Computed values

r²SCAN predicts that RuPt₄NiGe₄ (Amm2) has a bulk modulus of 183 GPa. PET-MAD-S 1.6 (machine-learned potential) gives AlIn₅As₆ (P31m) a formation energy of -0.4 eV/atom. r²SCAN gives SrTiV2O8 (P-3m1) (+3.6% biaxial strain in the (11-20) plane, other dimensions held) an energy relative to the unstrained cell of 18.36 meV/atom and a mean in-plane stress, positive in tension of 5.461 GPa. HSE06 predicts that Ti₂TaC (P6₃/mmc) (under an applied pressure of 10 GPa) has a density of states within about 0.2 eV of the Fermi level of 0.607 states/eV per atom. SevenNet-l3i5+D3(BJ) (machine-learned potential) gives C6Cl4O2 (P21/c) a lowest optical phonon at the zone centre (negative if imaginary) of 21.78 cm⁻¹. r²SCAN predicts that MnPtFeSn (F-43m) (at 4 GPa) has a density of states within about 0.2 eV of the Fermi level of 0.500 states/eV per atom, a mean Fermi velocity of 4.687 10⁵ m/s, a spin polarisation near the Fermi level of -4.02 % and a largest spin moment on one atom of 3.588 μB. PBEsol predicts that FeTi₂Ga₂ (P4/mbm) (under biaxial strain of -3% in the (001) plane) (remark: doubtful) has an energy relative to the unstrained cell of 22.39 meV/atom. vdW-DF3-opt2 gives HfZrPt2Pd4 (P4/mmm) (-0.8% biaxial strain in the (110) plane) (remark: doubtful: the average over energy may be far from the value at the Fermi level itself, and can even change the other way) a density of states within about 0.2 eV of the Fermi level of 0.291 states/eV per atom.